- chalcopyrite CuAlSe2 in I-42d, (110) surface, 8.0 Å film: r2SCAN0 electron affinity χ 3.36 eV
- hexagonal Ta₃Nb₂VN₆ in P-6: r2SCAN+rVV10 density of states within about 0.4 eV of the Fermi energy 0.151 states/eV per atom
- In5AlN6 in P3m1, Pb substituting for In (site 1 of 5), 1 in 15: DFT-PBE theoretical electronic gap between occupied and empty levels 0.000 eV
- ScAl3C3 in P63/mmc: DFT-HSE06 theoretical maximum gap around the Fermi energy 0.729 eV, theoretical electronic gap between occupied and empty levels 0.729 eV